DFT results

We ran PBEsol on Ta diffusion along the (10-13)[1-210] symmetric tilt grain boundary in hcp Ru (remark: the same calculation in r2SCAN missed its lab check) and found that its segregation energy from the energetically most favorable site in bulk ruthenium (negative if exothermic) is -0.61 eV. We ran r²SCAN molecular dynamics on one impact of a neutral 8 eV He atom on bare W(100) (incident along the normal, on a line that passes 1.87 Å from W at the top and 0.60 Å from W 1.5 Å below the top, slab at 0 K, depths below the host's highest atom, negative above it) (remark: one trajectory, not a mean) and found that its depth of the projectile at t = 21.7 fs is 0.38 Å, its depth of the projectile at t = 27.3 fs is 0.32 Å, its depth of the projectile at t = 37.7 fs is -0.44 Å, its depth of the projectile at t = 45.8 fs is -1.54 Å, its depth of the projectile at t = 49.5 fs is -2.12 Å and its depth of the projectile at t = 56.5 fs is -3.29 Å. When the reaction (O)2Ta(NMe2)3* + H2O → (O)2Ta(NMe2)2(OH)* + HNMe2 (co-reactant's ligand exchange; following O-H* + Ta(NMe2)5 → O-Ta(NMe2)4* + HNMe2 and then O-H* + O-Ta(NMe2)4* → (O)2Ta(NMe2)3* + HNMe2; the grafted Ta is bonded to two O of the surface) on amorphous SiO₂ with a surface OH density of 4.1 nm⁻² (in-plane supercell area of 1.45 nm²) is calculated with r²SCAN+rVV10 (remark: not checked against measurements; one patch of a glass that a learned potential made), the energy of adsorption of the unreacted species (exothermic taken as negative) is -0.85 eV, the reaction energy from separated reactants to separated products is -0.36 eV, the reaction energy from isolated reactants to adsorbed products (before desorption) is -1.46 eV and the ΔE_des (gaseous product) is 1.09 eV. When oxygen vacancy in amorphous In–Hf–Zn–O (In:Hf:Zn = 3:1:2) (Fermi level at the conduction band minimum (CBM), statistics over 20 possible electron trap sites) is calculated with HSE06 (relaxed in HSE06) (remark: a learned potential made the glass; not checked against measurements), the sites stable in the +2 charge state, as a share of all sites is 60 % and the sites stable in the 0 charge state, as a share of all sites is 40 %. When the aqueous oxidation of the Ga-P bond of Ga(OH)2(H2O)-PH2 (a cluster model of GaP) by H2O2 (4 further explicit waters, etchant at 1 mol/L, multistep oxidation) is calculated with PBE0-D3(BJ)/SMD//B3LYP-D4 (remark: this method missed its lab check; the change with temperature is unreliable; the metal has fewer neighbors than in many solids, so may react far more easily than its film; the metal may hold too few waters; ωB97M-V's barriers on metals are below measured ones), the log10 of the reaction rate per bond in 1/s from the Eyring equation at 80 °C with 1 M etchant is -1.1. We ran r²SCAN on the 11 O atoms (those within 4 Å of the defect) at interstitial H (charge -1; as H on metal; nearest metals Zn at 1.7 Å, Ga at 1.7 Å, Ga at 3.2 Å, Ga at 3.3 Å and Ga at 3.4 Å) in amorphous oxide of Ga and Zn in the atomic ratio 2:1 (remark: not checked against measurements; a learned potential made the glass; usually not the lowest form at this charge; includes a lasting rearrangement of the glass; without the cell's charged background, about 0.2 eV higher per unit of positive charge) and found that its average initial-state O 1s BE shift vs. the same atoms in the defect-free cell is -0.06 eV. We ran r²SCAN on cleavage through a sheet of Cd on Mo sites in the (100) plane of Mo [Im-3m] (2.52 Cd per nm² or 1 per 4 primitive cells of the plane, neutral cell, cut between atomic planes 1.58 Å apart, with Cd in the crystal before cleaving) (remark: r2SCAN probably overstates the clean faces' magnetism) and found that its Cd Bader charge is -0.26 e, its minimum Cd-Mo distance is 2.8 Å and its elongation along the sheet normal is 0.05 Å. When an O atom (bonded to 1 Al at 1.80 Å, 1 Ga at 2.00 Å and 1 In at 2.14 Å; 5.0 Å from the defect's centre; 0.1 Å into the amorphous Al2O3 from the interface) at an O vacancy (charge 0; at the interface) in a stack of Al2O3 on cation-terminated In0.5Ga0.5As(001) is calculated with HSE06 (remark: one small model of the interface; the alloy is an ordered stand-in; includes a wider rearrangement of the stack; its carriers may lie in a trap of the stack's own; atoms move off their sites), the ground-state IAO charge of O is -0.83 e. When the reactant complex of the gas-phase protolysis NiCl2 + HI → NiClI + HCl (triplet) is calculated with PBE0-D3(BJ)//ωB97X-D3(BJ) (remark: not checked against measurements), the ΔH(298 K) relative to separated reactants is -45.9 kJ mol⁻¹. We ran r²SCAN on a Zn atom (bonded to 4 O at 1.99 to 2.09 Å) (the lower in coupling of 2 such) in amorphous oxide of In and Zn in the atomic ratio 1:5 (defect-free, melt-quenched sample 6) (remark: such values missed their lab check; a learned potential made the glass) and found that its C_Q(⁶⁷Zn) is -19.6 MHz and its quadrupole asymmetry parameter η is 0.47. We ran HSE06 on La on Si's site near the interface of Si4O5N2 on Si(001) (1.5 Å into the amorphous Si4O5N2 from interface 2, at a site bonded to 1 N + 3 O) (remark: one site in one model) and found that its total spin magnetic moment (q = +1) is 0.00 μB, its shortest bond length of the La atom, to O, charge state +1 is 2.179 Å and its q_IAO(La), charge state +1 is 1.21 e. We ran LDA on wurtzite-type ZnO with lithium substituted on 8.33% and scandium on 8.33% of the cation sites (0 GPa, one Zn₄₀Li₄Sc₄O₄₈ quasirandom supercell, lowest of the unconstrained ferroelectric switching paths found, 48 formula units) (remark: not checked against measurements) and found that its ΔEsw (switching barrier) is 55.9 meV per formula unit. When the reaction Si-O + CH3OH → Si-OCH3 + H-O of one molecule with one Si-O bond in amorphous HfSiO4 (at one 1.62 Å bond picked as typical, with the attacked Si bonded to 4 O, and the leaving O to 2 Si at an angle of 133° to the bond, in the product) is calculated with r²SCAN+rVV10 (remark: a learned potential made the glass; other bonds change too), the separation between the Si under attack and the departing O is 3.13 Å, the distance from the molecule-derived O to the attacked Si site is 1.64 Å, the O(molecule)–H(transferred) distance is 1.84 Å and the O(leaving)–H(transferred) distance is 0.97 Å. When S at the coincidence interface of Ru(0001) with Si-terminated 3C-SiC(111) (one solute atom per 0.76 nm², matched at 4:3 surface cells, rotated by 30°, SiC strained by 1.4% and 1.4%) is calculated with PBEsol (remark: the same calculation in r2SCAN missed its lab check; an idealized interface, with no sites tried inside the SiC), the solute-induced change in the work of separation per solute atom in the Rice-Wang model, solute on the Ru side after fracture (negative = embrittling) is -3.54 eV. We ran harmonic transition-state theory on r²SCAN+rVV10//rev-vdW-DF2 on the reaction SiH3CH3* → CH3* + SiH3* on Si-terminated C54-TiSi2(111) precovered with 5.9 I per nm² (1.36 nm² cell) (remark: the same calculation in rev-vdW-DF2 missed its lab check on clean surfaces' barriers; the layer has a lower arrangement that the search missed; DFT didn't follow the whole path) and found that its log₁₀ of the forward rate constant kf (s⁻¹) at 200 °C is -7.1, its log₁₀ of the forward rate constant kf (s⁻¹) at 300 °C is -4.1, its log₁₀ of the forward rate constant kf (s⁻¹) at 400 °C is -2.1 and its log₁₀ of the reaction probability per gas-surface collision at 300 °C, without blocking by the layer is -16.8. When an ordered monolayer of the carboxylic acid C7H5F9O2 (R-COOH → RCOO* + ½ H2, R = 1H,1H,2H,2H-perfluorohexyl) on bare Co(0001) is calculated with r²SCAN+rVV10 on rev-vdW-DF2 geometries (remark: not checked against measurements; a small difference, which magnifies errors), the ΔE per added molecule (2.72 → 3.17 molecules/nm², ΔE < 0 favorable) is -2.3 eV and the ΔE per added molecule (3.17 → 3.81 molecules/nm², ΔE < 0 favorable) is -1.6 eV.